| Formula | Space group | Case | Functional | Result |
|---|---|---|---|---|
| SnMo$_{3}$S$_{6}$Te$_{2}$ | P3m1 | - | rVV10 | ρ$_{calc}$ 5.506 g cm⁻³; average nearest-neighbor distance 2.548 angstrom; unit-cell parameter a 3.423 angstrom; cell parameter along the c axis 25.38 angstrom; average of the 6 shortest interatomic distances from the Sn site 2.586 angstrom |
| Ta-W-Re compound Ta$_{2}$W$_{2}$Re | I4mm | - | r2SCAN meta-GGA | ρ$_{calc}$ 18.56 g cm⁻³; average nearest-neighbor distance 2.746 angstrom; unit-cell parameter a 3.193 angstrom; cell parameter along the c axis 16.07 angstrom; average of the 8 shortest interatomic distances from the Re site 2.752 angstrom |
| Cd4MgHgSe5Te | Cm | - | HSE06 hybrid DFT | ρ$_{calc}$ 5.577 g cm⁻³; average nearest-neighbor distance 2.650 angstrom; unit-cell parameter a 16.18 angstrom; b-axis lattice constant 4.387 angstrom; cell parameter along the c axis 10.42 angstrom; angle between the a and c axes of the conventional cell 105.4 degrees |
| Pt-Ni compound Pt$_{7}$Ni | Fm$\bar{3}$m | (001) in-plane biaxial strain of +1% | r2SCAN meta-GGA | ρ$_{calc}$ 19.76 g cm⁻³; average nearest-neighbor distance 2.756 angstrom; shortest Ni nearest-neighbour distance 2.756 angstrom; maximum distance from Ni to its first-shell neighbors 2.787 angstrom; ε$_{zz}$ (z normal to the (001) plane) -1.284 % |
| Mg-Zn compound Mg$_{5}$Zn | R32 | - | r2SCAN meta-GGA | ρ$_{calc}$ 2.489 g cm⁻³; average nearest-neighbor distance 3.065 angstrom; unit-cell parameter a 5.348 angstrom; cell parameter along the c axis 15.10 angstrom; average of the 12 shortest interatomic distances from the Zn site 3.080 angstrom |
| BaLaNiO4 | I4mm | - | r2SCAN meta-GGA | ρ$_{calc}$ 6.902 g cm⁻³; average nearest-neighbor distance 2.124 angstrom; unit-cell parameter a 3.917 angstrom; cell parameter along the c axis 12.51 angstrom; average of the 5 shortest interatomic distances from the Ni site 1.954 angstrom |
| NaTlCu2Te2 | P-3m1 | - | r2SCAN meta-GGA | ρ$_{calc}$ 6.503 g cm⁻³; average nearest-neighbor distance 2.835 angstrom; unit-cell parameter a 4.395 angstrom; cell parameter along the c axis 9.305 angstrom; average of the 3 shortest interatomic distances from the Cu site 2.538 angstrom |
| AuInSTe | Cc | - | HSE06 hybrid DFT | ρ$_{calc}$ 6.385 g cm⁻³; average nearest-neighbor distance 2.429 angstrom; unit-cell parameter a 9.270 angstrom; b-axis lattice constant 9.626 angstrom; cell parameter along the c axis 6.976 angstrom; angle between the a and c axes of the conventional cell 128.0 degrees |
| Ag$_{4}$CuAu$_{3}$Sb$_{4}$ (silver copper gold antimonide) | I$\bar{4}$2m | - | r2SCAN meta-GGA | ρ$_{calc}$ 10.46 g cm⁻³; average nearest-neighbor distance 2.827 angstrom; unit-cell parameter a 6.194 angstrom; cell parameter along the c axis 13.01 angstrom; mean Cu–neighbor distance (12 nearest neighbors) 2.907 angstrom; mean Au–neighbor distance (12 nearest neighbors) 2.957 angstrom |
| ScGe$_{2}$NbO$_{8}$ | I$\bar{4}$m2 | - | r2SCAN meta-GGA | ρ$_{calc}$ 5.079 g cm⁻³; average nearest-neighbor distance 1.796 angstrom; unit-cell parameter a 6.576 angstrom; cell parameter along the c axis 6.217 angstrom; average of the 8 shortest interatomic distances from the Sc site 2.215 angstrom |
| RbInAsH | P3m1 | - | r2SCAN meta-GGA | ρ$_{calc}$ 4.360 g cm⁻³; average nearest-neighbor distance 2.277 angstrom; unit-cell parameter a 4.348 angstrom; cell parameter along the c axis 6.424 angstrom; average distance from the In site to its first coordination shell 1.825 angstrom |
| AsNO | Cc | - | HSE06 hybrid DFT | ρ$_{calc}$ 3.829 g cm⁻³; average nearest-neighbor distance 1.726 angstrom; unit-cell parameter a 7.047 angstrom; b-axis lattice constant 7.082 angstrom; cell parameter along the c axis 4.929 angstrom; angle between the a and c axes of the conventional cell 132.3 degrees |